formula, space group, method, average volume per atom [Å3/atom]
Zr₆Ru₄In₃, "I4/mmm, no. 139", DFT-PBEsol, 18.9